Calculations on the cell's unreacted O-H bonds (4, held in place) around the step O-H* + SiMe2(NMe2)2 → O-SiMe2(NMe2)* + HNMe2 on low-cristobalite SiO2(101) (single-silanol coverage: 4.9 nm⁻²) (1.6 nm² cell) with PBEsol Born charges (remark: not checked against measurements; the product may have lower forms; rough, from few k-points) yield a total IR absorption intensity of these bonds' stretches in the step's product state (E-field along the surface normal) of 19 km/mol.
Calculations on the gas-phase ion-pair formation e⁻ + AlH3(SMe2) → AlH2(SMe2)⁺ + H⁻ + e⁻ with B2GP-PLYP-D3(BJ)//ωB97X-D3(BJ) (remark: not checked against measurements) yield an E_th (thermochemical, 0 K) of 8.50 eV.
Calculations on substitutional Mg on the B site (Mg_B) in freestanding monolayer h-BN with HSE06 (remark: such sites, shapes and spins missed their lab check) yield a net spin polarization N_↑ − N_↓ in the -1 charge state of 0.0 Bohr magnetons, a shortest Mg–N bond length, charge state -1 of 1.89 angstrom and a net Bader charge of Mg in the -1 charge state of 1.68 e.
Calculations on Zr2Sb in I4/mmm (r2SCAN structure) with r2SCAN + Boltzmann transport with a constant mean free path (remark: not checked against measurements) yield a three-axis-averaged transverse orbital Δρ/ρ(0) at Bℓ = 100 T nm (ℓ the mean free path) of 2.3 %, a three-axis-averaged transverse orbital Δρ/ρ(0) at Bℓ = 1000 T nm (ℓ the mean free path) of 60 %, a longitudinal Lorentz-force magnetoresistance Δρ/ρ_0 (three-axis mean, B × mean free path = 100 T nm) of 1.1 % and a longitudinal Lorentz-force magnetoresistance Δρ/ρ_0 (three-axis mean, B × mean free path = 1000 T nm) of 20 %.
With RPBE//rev-vdW-DF2, we obtain for the PhEt-covered molybdenum (110) surface (1.12 nm² cell, PhEt: ethylbenzene) (remark: not checked against measurements; a forced packing, past saturation) a ΔE_ads per adsorbate (mean, 3.6 nm^-2, negative = exothermic) of 1.25 eV.
Calculations on the reaction MoF6 → MoF5* + F* at a full inhibitor layer of butanethiol (bound by BuSH → C4H9* + S* + ½ H2; 2.7 per nm²) on W(110) (clean surface) (1.48 nm² cell) with r2SCAN+rVV10 (remark: not checked against measurements; the inhibitors move aside, over an unknown barrier) yield an energy of the adsorbed products relative to the separated reactants of -2.46 eV.
Calculations on TiO2 (anatase, 8 f.u.) with 1 of the Ti sites occupied by Ba and 1 of the O sites vacant (lowest arrangement found, stress-free, space group Cm, the ideal anatase cell's axes a ≤ b) with LDA (remark: the same calculation in r2SCAN+rVV10 missed its lab check; the anatase cell is probably only metastable; the anatase cell is partly reconstructed; functionals give different space groups; the cell is polar, so this may be a frozen ferroelectric's response) yield an a-axis soft-mode frequency of 109 1/cm, a soft-mode frequency ω_s in the b direction of 151 1/cm, a frequency of the c-polarised soft phonon of 344 1/cm, a fractional soft-mode contribution to ε_ion along a of 0.25, a soft-mode share of the b-axis lattice permittivity of 0.21 and a soft-mode dielectric strength normalised to the sum over all polar phonons (E ∥ c) of 0.13.
With vdW-DF2, we obtain for the SiCl4 adsorption complex on clean Ag(111) (coverage 0.87 per nm², reacted: split into SiCl3 (on Ag) and Cl (on Ag), 1 Si-Cl bond opened) (remark: the same calculation in r2SCAN+rVV10 missed its lab check; other products may be lower) a reaction energy for chemisorption from the gas, with reaction at the surface (negative = exothermic) of -0.30 eV.